{"compound": "TaAlB", "space_group": "#15", "system": "Cl_B center, 1-in-10 replacement", "method": "HSE06 hybrid DFT", "D(E) averaged from about 0.4 eV below to about 0.4 eV above E_F [states/eV per atom]": 0.245}
{"compound": "1T-TiTe₂", "system": "Bi_Ti center, 1-in-9 replacement", "method": "r2SCAN+D3(BJ)-ATM", "D(E) averaged from about 0.4 eV below to about 0.4 eV above E_F [states/eV per atom]": 0.418}
{"compound": "Mg6CoSn2", "space_group": "P-62m", "method": "HSE03", "D(E) averaged from about 0.4 eV below to about 0.4 eV above E_F [states/eV per atom]": 0.310}
{"compound": "SrCa₂Zn₂", "space_group": "#127", "system": "Mg_Zn center, 1-in-12 replacement", "method": "HSE06 hybrid DFT", "D(E) averaged from about 0.4 eV below to about 0.4 eV above E_F [states/eV per atom]": 0.621}
{"compound": "A15 V₃Si", "space_group": "#223", "method": "rev-vdW-DF2", "D(E) averaged from about 0.4 eV below to about 0.4 eV above E_F [states/eV per atom]": 1.281}
{"compound": "TaMo₃Si₂Ge₆", "space_group": "#6", "system": "V_Mo⁰ center (next to 7 Ge and 2 Si), calculated in a cell of 24 atoms", "method": "HSE06 hybrid DFT", "D(E) averaged from about 0.4 eV below to about 0.4 eV above E_F [states/eV per atom]": 0.230}
{"compound": "MnHgSe₂", "space_group": "#194", "method": "DFT-LDA", "D(E) averaged from about 0.4 eV below to about 0.4 eV above E_F [states/eV per atom]": 0.451, "electron spin polarization in an energy window around E_F [%]": -34.35, "highest spin magnetic moment among all atomic sites [μB]": 2.856}
{"compound": "Ba₂Pd₄As₃Bi", "space_group": "#21", "system": "Ag_Pd center (site 2 of 3), 1-in-12 replacement", "method": "r2SCAN+SOC", "D(E) averaged from about 0.4 eV below to about 0.4 eV above E_F [states/eV per atom]": 0.491}
{"compound": "Nb₈Cu₃NiAl₁₂", "space_group": "#166", "method": "r2SCAN meta-GGA", "D(E) averaged from about 0.4 eV below to about 0.4 eV above E_F [states/eV per atom]": 0.387, "mixing enthalpy with respect to R-3m Nb₂CuAl₃ and R-3m Nb₂NiAl₃ [meV/atom]": 0.332}
{"compound": "A15 Nb3Si", "space_group": "Pm-3n", "system": "Sn substituting for Nb, 1 in 24", "method": "r2SCAN meta-GGA", "D(E) averaged from about 0.4 eV below to about 0.4 eV above E_F [states/eV per atom]": 0.789}
{"compound": "Zr2AuAg", "space_group": "I4/mmm", "system": "Zn substituting for Ag, 1 in 8", "method": "HSE06 hybrid DFT", "D(E) averaged from about 0.4 eV below to about 0.4 eV above E_F [states/eV per atom]": 0.846}
{"compound": "LaNi₆Cu₆", "space_group": "#12", "system": "Au_Ni center (12-fold site), 1-in-12 replacement", "method": "r2SCAN meta-GGA", "D(E) averaged from about 0.4 eV below to about 0.4 eV above E_F [states/eV per atom]": 0.729}
{"compound": "LaAl₄", "space_group": "#71", "system": "Hf_La center, 1-in-5 replacement", "method": "TM", "D(E) averaged from about 0.4 eV below to about 0.4 eV above E_F [states/eV per atom]": 0.504}
{"compound": "ordered Sn₀.₆Ge₀.₄", "space_group": "#5", "system": "Sb_Sn center (site 1 of 6), 1-in-18 replacement", "method": "r2SCAN meta-GGA", "D(E) averaged from about 0.4 eV below to about 0.4 eV above E_F [states/eV per atom]": 0.147}
{"compound": "Zr₃Au₂In", "space_group": "#123", "system": "V_Zr⁰ center (next to 8 Au and 4 Zr), calculated in a cell of 24 atoms", "method": "GGA-PBEsol", "D(E) averaged from about 0.4 eV below to about 0.4 eV above E_F [states/eV per atom]": 0.883}
{"compound": "MgPt4Ni4", "space_group": "I4/mmm", "method": "r2SCAN meta-GGA", "D(E) averaged from about 0.4 eV below to about 0.4 eV above E_F [states/eV per atom]": 0.901, "electron spin polarization in an energy window around E_F [%]": -50.02, "highest spin magnetic moment among all atomic sites [μB]": 0.832}